## Yb6IrO12 (space group R-3)
DFT (r2SCAN) results
electron density of states mass: 6.7 m_e
effective density of conduction states at 300 K: 4.4e+20 per cm³
distance to the next conduction band of its spin: 0.00 eV
distance to the conduction bottom of the other spin: 3.15 eV
hole mass: 3.9 m_e
hole density of states mass: 2.6 m_e

## NiBi (nickel bismuthide) (space group Cmcm)
DFT (r2SCAN) results
formation energy: 0.14 eV/atom
observed: NiBi (P63/mmc): formation enthalpy -7.8 kJ/mol

## europium nickel silicide EuNiSi2 (space group Cmcm)
DFT (r2SCAN) results
remark: metallic, and in good metals electrons carry most of the heat
bulk over shear modulus: 1.54
longitudinal sound speed: 5.48 km/s
transverse sound speed: 3.23 km/s
mean sound speed: 3.58 km/s
Debye temperature: 413 K
minimum lattice thermal conductivity: 1.0 W/(m K)

## scandium cobalt germanide ScCo4Ge2 (space group P42/mnm)
DFT (r2SCAN) results
states at the Fermi level per eV per atom of its element (Sc 3d): 0.54
states at the Fermi level per eV per atom of its element (Co 3d): 0.80
states at the Fermi level per eV per atom of its element (Ge 4s): 0.031
states at the Fermi level per eV per atom of its element (Ge 4p): 0.29

## Sr-Mg-Sn compound SrMgSn3 (space group I-4m2)
DFT (r2SCAN) results
states at the Fermi level per eV per atom of its element (Sr 4d): 0.35
states at the Fermi level per eV per atom of its element (Sn 5s): 0.12
states at the Fermi level per eV per atom of its element (Sn 5p): 0.38

## Sr-Ni-Cu compound Sr2Ni2Cu (space group Immm)
DFT (r2SCAN) results
resistivity times mean free path along worst axis: 30.2 ×10⁻¹⁶ Ω m²

## CsCdNpTe3 (space group Cmcm)
r²SCAN+rVV10 results
nearest neighbours (Cd–Te): 2.80 Å
nearest neighbours (Np–Te): 3.18 Å
nearest neighbours (Cs–Te): 3.81 Å

## hafnium palladium nitride Hf3PdN (space group Cmcm)
DFT (r2SCAN) results
width of hyperbolic range: 0.00 eV
mean interband ε2 from 800 to 2500 nm: 32

## SrSeF6 (space group R-3m)
DFT (r2SCAN) results
formation energy: -2.62 eV/atom

## Ba-Sr-Ag compound Ba8Sr2Ag (space group C2/m)
DFT (r2SCAN) results
volume: 61.0 Å³/atom

## Fe-Ni-Pt compound FeNi4Pt (space group Cmmm)
DFT (r2SCAN) results
nearest neighbours (Ni–Ni): 2.46 Å
nearest neighbours (Fe–Ni): 2.56 Å
nearest neighbours (Fe–Pt): 2.56 Å

## Mo-Ni-Pt compound MoNi3Pt4 (space group I4/mmm)
DFT (r2SCAN) results
states at Fermi level with spin-orbit coupling: 1.07 per eV per atom